Simulation summary

We ran RPBE//r2SCAN+rVV10 on the reaction Ni* + 2 Cl* + 2 CH4(g) → Ni vacancy + Ni(CH3)2(g) + 2 HCl(g) at a top Ni atom (originally bonded to 5 Cl) on (10$\bar{1}$4) surface of NiCl$_2$ (lateral cell area of 1.44 nm²) (remark: r2SCAN+rVV10 missed its lab check on which materials etch; another spin state is close in energy; its electronic state is in doubt) and found that its total reaction energy per atom removed is 4.49 eV. We ran r2SCAN+rVV10 on the reaction Hf* + 4 F* + Sn(acac)2(g) → Hf vacancy + HfF3(acac)(g) + SnF(acac)(g) at a top Hf atom (originally bonded to 6 F) on amorphous HfF$_4$ (a-HfF$_4$) (lateral cell area of 1.39 nm²) (remark: this method missed its lab check on which materials etch; one site of one small amorphous model) and found that its total reaction energy per atom removed is 2.47 eV. We ran ωB97M-V//r2SCAN+rVV10 on the reaction In* + 3 F* + Zn(C2H5)2(g) → In vacancy + InF2(C2H5)(g) + ZnF(C2H5)(g) at a top In atom (originally bonded to 3 O and 3 F) on F-terminated bixbyite In$_2$O$_3$(111) (3.4 F nm⁻²) (lateral cell area of 1.78 nm²) (remark: r2SCAN+rVV10 missed its lab check on which materials etch) and found that its total reaction energy per atom removed is 5.82 eV. When the reaction La* + 3 Cl* + Hhfac(g) → La vacancy + LaCl2(hfac)(g) + HCl(g) at a top La atom (originally bonded to 8 Cl) on (10$\bar{1}$0) surface of LaCl$_3$ (lateral cell area of 1.96 nm²) is calculated with rev-vdW-DF2//r2SCAN+rVV10 (remark: r2SCAN+rVV10 missed its lab check on which materials etch), the total reaction energy per atom removed is 3.95 eV. When the reaction Zr* + 4 F* + 2 H(Me2amd)(g) → Zr vacancy + ZrF2(Me2amd)2(g) + 2 HF(g) (Me2amd = N,N'-dimethylacetamidinate) at a top Zr atom (originally bonded to already come out onto the surface, 6.4 Å from its site, and has 6 F) on fluorinated monoclinic ZrO2(-111), with 18.0 F per nm² (in a rebuilt form of the surface, 1.33 nm² cell) is calculated with HSE06-D3(BJ)//r2SCAN+rVV10 (remark: r2SCAN+rVV10 missed its lab check on which materials etch; the surface has many rebuilt forms, and lower ones may exist; the surface is metastable, as it has a lower form), the total reaction energy per atom removed is 3.16 eV. We ran rev-vdW-DF2//r2SCAN+rVV10 on the reaction Zn* + 2 F* + 2 CH3OH(g) → Zn vacancy + Zn(OCH3)2(g) + 2 HF(g) at a top Zn atom (originally bonded to 5 F) on ZnF2(110) (1.65 nm² cell) (remark: r2SCAN+rVV10 missed its lab check on which materials etch) and found that its total reaction energy per atom removed is 3.81 eV. When the reaction Zr* + 4 F* + 2 Al(CH3)3(g) → ZrF2(CH3)2(g) + 2 AlF(CH3)2(g) at the added Zr atom (originally bonded to 6 F) on β-ZrF$_4$(100) with one extra ZrF$_4$ unit (lateral cell area of 1.54 nm²) is calculated with HSE06-D3(BJ)//r2SCAN+rVV10 (remark: r2SCAN+rVV10 missed its lab check on which materials etch), the total reaction energy per atom removed is 2.18 eV. When the reaction Al* + 3 F* + 2 PMe3(g) → Al vacancy + AlF3(PMe3)2(g) at a top Al atom (originally bonded to 5 F) on amorphous AlF$_3$ (a-AlF$_3$) (lateral cell area of 1.39 nm²) is calculated with rev-vdW-DF2//r2SCAN+rVV10 (remark: not checked against measurements; one site of one small amorphous model), the total reaction energy per atom removed is 1.62 eV. We ran rev-vdW-DF2//r2SCAN+rVV10 on the reaction Al* + 3 F* + 3 H2(g) → Al vacancy + AlH3(g) + 3 HF(g) at a top Al atom (originally bonded to 2 O and 2 F) on amorphous Al$_2$O$_3$ film surface carrying 7.2 fluorine atoms per nm² (lateral cell area of 1.11 nm²) (remark: r2SCAN+rVV10 missed its lab check on which materials etch; one patch of a glass that a learned potential made; the surface is metastable, as it has a lower form) and found that its total reaction energy per atom removed is 7.87 eV. When the reaction Mg* + 2 F* + 2 pyridine(g) → Mg vacancy + MgF2(py)2(g) (py = pyridine) at a top Mg atom (originally bonded to 5 F) on MgF2(110) (1.58 nm² cell) is calculated with ωB97M-V//r2SCAN+rVV10 (remark: not checked against measurements), the total reaction energy per atom removed is 3.41 eV. We ran rev-vdW-DF2//r2SCAN+rVV10 on the reaction La* + 3 F* + 3 Hhfac(g) → La vacancy + La(hfac)3(g) + 3 HF(g) at a top La atom (originally bonded to 9 F) on LaF3(0001) (1.33 nm² cell) (remark: r2SCAN+rVV10 missed its lab check on which materials etch) and found that its total reaction energy per atom removed is 4.36 eV. We ran RPBE//r2SCAN+rVV10 on the reaction Sn* + 4 F* + 3 CH4(g) → Sn vacancy + SnF(CH3)3(g) + 3 HF(g) at a top Sn atom (originally bonded to 6 F) on (001) surface of SnF$_4$ (lateral cell area of 1.65 nm²) (remark: r2SCAN+rVV10 missed its lab check on which materials etch) and found that its total reaction energy per atom removed is 3.48 eV.